Simulation summary

[DFT-r2SCAN] AuTl [P6/mmm]: calculated electronic band gap = 0.00 eV [experiment: AuTl (phase not stated): band gap = 0 eV (a metal, no gap)]
[r²SCAN+U] Sr2Mn2O5 [Fmm2]: E_f = -2.49 eV/atom
[DFT-HSE06] Ba2(NO3)(OH)3 [P-62m, no. 189]: calculated Eg (direct) = 4.81 eV, calculated density = 4.00 g cm⁻³, energy above the convex hull of competing phases = -10 meV/atom
[r²SCAN+rVV10] Na4O(OH)2 [I4/mmm, no. 139]: E_f = -1.39 eV/atom
[r²SCAN+rVV10] NiF3 [R-3, no. 148]: average volume per atom = 10.3 Å³ per atom
[r²SCAN+U] Cr2O2(TeO3) [Ama2, no. 40]: magnetic moment = 0.00 μB/atom
[an optimally tuned hybrid (PBE-based, with a spin-orbit correction)] CsBeF3 [Cmc21]: calculated lowest direct band gap minus fundamental band gap from the optimally tuned hybrid = 0.13 eV
[DFT-r2SCAN] LaCu3Ga4O12 [Im-3, no. 204]: energy above the convex hull of competing phases = 17 meV/atom
[DFT-HSE06] CdPtF6 [R-3, no. 148]: calculated electronic band gap = 4.45 eV
[r²SCAN+rVV10] Cu3PSeS3 [P21]: magnetic moment = 0.00 μB/atom
[r²SCAN+U+rVV10] MnTcBr6 [P-31m, no. 162]: E_f = -0.81 eV/atom
[r²SCAN+rVV10] MnPdAs [P-62m, no. 189]: average volume per atom = 15.9 Å³ per atom